| Crystal | Space group | System | Method | Remark | Result |
|---|---|---|---|---|---|
| Ru (0001), bare | - | (diisopropylamino)silane adsorbed, lateral cell area 1.01 nm², under 10 Pa of gas | transition-state theory on rev-vdW-DF2//r2SCAN+rVV10 | this method missed its lab check on desorption; a lower, reacted state exists | log10 of the equilibrium fractional coverage by the intact molecule, ignoring reactions (250 °C) -5.8 |
| sphalerite-type ZnO with Sr occupying 16.7% of the cation sublattice | - | no applied stress, one SQS realization with cell contents Zn40Sr8O48 | PBEsol | not checked against measurements | lattice constant a 4.683 Å |
| gas-phase dissociative electron attachment e⁻ + TaF5(NHMe2) → TaF4(NHMe2)⁻ (as loosely held pieces) + F | - | - | PBE0-D3(BJ)//ωB97X-D3(BJ) | not checked against measurements | thermochemical threshold energy at 0 K 5.29 eV |
| perovskite SrHfO3 with 1 Ga for Hf and 1 Ta for Hf in 8 formula units | - | lowest arrangement found, stress-free, space group P-1, pseudocubic axes a ≤ b ≤ c | PBEsol on r2SCAN+rVV10 geometries | not checked against measurements | mean Born effective charge of Ta along a 6.96 e; mean Born effective charge of Ta along b 7.04 e; mean Born effective charge of Ta along c 6.46 e; mean Born effective charge of Ga along a 3.77 e; mean Born effective charge of Ga along b 3.79 e; mean Born effective charge of Ga along c 4.14 e |
| hydroxylated monoclinic ZrO2 (-111) surface with a bridging OH density of 4.5 nm⁻² | - | Mo(C6H6)2 adsorbed, lateral cell area: 1.33 nm² | r2SCAN+rVV10 | not checked against measurements; a structure isn't fully relaxed | molecular adsorption energy (negative if bound) -0.92 eV |
| O⁻ formation from gaseous RuO3 by electron-induced ion-pair dissociation, leaving RuO2⁺ | - | - | ωB97M-V//ωB97X-D3(BJ) | not checked against measurements; unsure, as CCSD(T) disagrees | thermochemical threshold energy at 0 K 12.48 eV |
| the gas-phase reaction InH2Ph → InH + C6H6 | - | - | CCSD(T)//PBE0-D3(BJ) | not checked against measurements | activation enthalpy at 298 K (one step) 224.3 kJ/mol |
| clean (110) surface of RuAl | - | surface Ru atom (bonded to 6 Al and 4 Ru, and to Br of the adsorbate; 0.1 Å above the adsorbate-free surface's top heavy atom; one of 4 alike) beside reacted Br2 (split into 2 × Br (on Ru)), surface coverage 1.00 nm⁻² | RPBE ΔSCF on r2SCAN+rVV10 geometries | its lab check passed, but had no case like this; other products may be lower | core-level Ru 3d5/2 binding-energy shift (relative to the substrate's own line) 0.06 eV |
| Si42C10O64 model of amorphous silicon oxycarbide containing 9 at.% carbon and no hydrogen | - | one NO molecule, single-cell bottleneck, ring: 7 Si + 7 O, centre to nearest atom of unperturbed glass: 2.29 Å, shortest contact: O–O 2.50 Å | r2SCAN+rVV10 | not checked against measurements; the glass is a bond-switching model; the search can miss sites where the gas takes an electron or reacts; the barrier is only a lower bound for its path | barrier to permeation (highest point of the easiest path through the glass, relative to the free gas) 0.42 eV; barrier to diffusion (highest point of the easiest path through the glass, relative to the lowest site) 0.80 eV; zero-point correction to the barrier to permeation 0.05 eV |
| reactant complex of the gas-phase ligand exchange Ir(acac)(CO)2 + BCl3 → IrCl(CO)2 + BCl2OC(CH3)(CHC(CH3)(O)) | - | singlet; acac: acetylacetonate | ωB97M-V//ωB97X-D3(BJ) | not checked against measurements | enthalpy at 298 K relative to the separated reactants -22.2 kJ/mol |
| heavily tin-doped 3C-SiC (F-43m, doping concentration 3.0×10²¹ cm⁻³, 6.25% C-site substitution) | - | neutral dopants arranged periodically, fixed undoped r2SCAN cell, without spin-orbit interaction | TASK on r2SCAN geometries | not checked against measurements; the doped cell is a semimetal; the valence band edge is ill-defined | calculated mean energy of the Sn p level in the gap (above the valence band edge) 0.74 eV; calculated bottom of the Sn p level in the gap (above the valence band edge) 0.26 eV; calculated top of the Sn p level in the gap (above the valence band edge) 1.21 eV; filling of the Sn p level in the gap 100 %; share on Sn of the Sn p level in the gap 34 % |
| TaN | P-62m | O trapped at a vacancy of N, O next to 5 Ta, including the vacancy's formation, O taken from O2 gas, removed N referred to the pure element | PBEsol on rescaled r2SCAN geometries | not checked against measurements | solution energy (without zero-point energy) -0.49 eV; solution energy (with zero-point energy from r2SCAN) -0.45 eV |
| isolated neutral Ne–Bi diatomic system | - | state: lowest found, energy reference: free atoms | scalar-relativistic Hartree-Fock | not checked against measurements; lacks spin-orbit coupling, which matters here | interaction energy (2.6 Å apart) 0.624 eV; interaction energy (2.8 Å apart) 0.360 eV; interaction energy (3 Å apart) 0.207 eV; interaction energy (3.25 Å apart) 0.104 eV; interaction energy (3.5 Å apart) 0.051 eV |
| rutile-type TiO2 with 1 Si substituted for Ti per 8 formula units | - | P1 film, (101) orientation, epitaxially clamped to MoO2 | LDA | not checked against measurements | strain energy relative to the stress-free cell 136.6 meV per formula unit; mean in-plane stress (positive if tensile) 11.2 GPa; strain imposed on the film's plane through the basal lattice constant (positive if tensile) 6.83 %; strain imposed on the film's plane through lattice constant c (positive if tensile) -4.72 % |
| a shorted capacitor of wurtzite GaN (0001) between RuAl(110) electrodes | - | 8 cation planes thick, CsCl-type RuAl strained to fit the film, abrupt single-domain model | r2SCAN+rVV10 | this method missed its lab check; the electrode is strained by up to 7.6%; includes any change in the interface's bonding | change in the electron barrier on polarization switching (pointing away from the electrode minus toward it) -0.40 eV; change in the electron barrier on polarization switching (pointing away from the electrode minus toward it, scaled to a thick film) -0.40 eV; effective screening length -0.013 Å |
| amorphous SiO2 surface with an OH density of 4.1 nm⁻² | - | reaction [C2H3O2]* + Hf(OiPr)4 → OiPr* + [C2H3O2]Hf(OiPr)3 (Hf(OiPr)4 = tetraisopropoxohafnium) at a full inhibitor layer of acetic acid (bound by AcOH + OH* → C2H3O2* + H2O; 3.4 per nm²), less one molecule per cell,, lateral cell area: 1.45 nm² | r2SCAN+rVV10 | not checked against measurements; an unconfirmed saddle; one patch of a glass that a learned potential made; the slab has a lower form | transition-state energy (relative to the separated reactants) -0.90 eV; activation barrier (from the adsorbed state) 0.84 eV |
| reaction Ni(iPr-dad)2(g) + 4 SiH2Cl2(g) → NiSi2(s) + 4 CH3C(CH2)NH2(g) + 2 SiCl2(g) + 2 C2H4(g) + 4 HCl(g) | - | iPr-dad: 1,4-diisopropyl-1,4-diazabutadiene | rev-vdW-DF2 | this method missed its lab check, putting depositions too far uphill | electronic reaction energy 6.45 eV; reaction free energy with each gas at 1 bar (200 °C) 0.74 eV; reaction free energy with each gas at 1 bar (300 °C) -0.42 eV; reaction free energy with each gas at 1 bar (400 °C) -1.57 eV |
| amorphous InGaZnO4 | - | O atom (bonded to 3 In and 1 Ga; to 2 In and 1 Ga without the defect; 3.85 Å from the defect) at interstitial H (charge +1; as a hydroxyl; nearest metals In at 2.4 Å, In at 2.7 Å, Zn at 2.8 Å, Ga at 2.8 Å and In at 2.9 Å) | r2SCAN | such values missed their lab check; a learned potential made the glass | quadrupole coupling C_Q of ¹⁷O 2.54 MHz; field-gradient asymmetry η 0.70 |
| zinc-blende GaAs | F-43m | interstitial Pd | DD-RSH-CAM | a lower state may be missing; a further charge may be stable; this method missed its lab check | only stable charge 0.00 e |
| elemental silicon | - | oxygen–oxygen defect pair (O(i)–O(i)), charge 0, atom: O with 2 Si at 1.62 to 1.65 Å, part of the defect | r2SCAN ΔSCF | such values missed their lab check; one k-point can split like atoms by about 0.3 eV | core-level O 1s binding-energy shift (relative to interstitial O at charge 0) 0.02 eV; initial-state part of the O 1s shift (relative to interstitial O at charge 0) 0.05 eV; final-state (screening) part of the O 1s shift (relative to interstitial O at charge 0) -0.03 eV |
| hydroxylated (-111) face of monoclinic-phase HfO2 with singly coordinated OH at 2.3 nm⁻² and bridging OH at 2.3 nm⁻² | - | band of the bend of OH bonded to Hf (one mode per cell) at the reacting site before the step OH* + EtSH → SEt* + H2O, lateral cell size 1.3 nm² | rev-vdW-DF2 | such values missed their lab check in r2SCAN+rVV10 | harmonic wavenumber 679 cm-1 |
| amorphous In-Ga-Zn-O (In:Ga:Zn = 1:3:2) | - | Zn atom (bonded to 4 O at 1.85 to 2.05 Å), quenched, defect-free, sample ID 1 | LAK on r2SCAN geometries | such values missed their lab check; a learned potential made the glass | quadrupole coupling C_Q of ⁶⁷Zn -27.7 MHz |
| surface reaction Ti(CH3CH(CH2)CH3)F3(ads) → TiF3(ads) + CH3CH(CH2)CH3(ads) on Al-terminated Al3Ti(110) | - | - | harmonic transition-state theory on r2SCAN+rVV10//rev-vdW-DF2 | the same calculation in rev-vdW-DF2 missed its lab check on barriers; may include the slab's own magnetism; the saddle has no imaginary mode on a rigid slab; the program warned about an electronic state | log10 of the backward rate constant in s⁻¹ (300 °C, per site at unit coverages) 10.0 |
| OH-covered Cu2O(100) (5.6 bridging OH per nm²), a model for native Cu oxide | - | reaction O-H* + Ru(tmm)(CO)3 → O-Ru(CO)3(tmm·H)* (Ru(tmm)(CO)3 = tricarbonyl(trimethylenemethane)ruthenium), lateral cell area 1.43 nm², under 10 Pa of gas | transition-state theory on HSE06-D3(BJ)//r2SCAN+rVV10 | r2SCAN+rVV10 missed its lab check on sticking probabilities; with estimated vibrations | Arrhenius activation energy of the reaction from the adsorbed state (250 °C) 1.07 eV; log10 of the rate constant of the reaction from the adsorbed state in s⁻¹ (250 °C) 1.9; log10 of the reverse rate constant in s⁻¹ (250 °C) 9.2; log10 of the forward rate per site in s⁻¹, ignoring the reverse reaction (250 °C) -4.1 |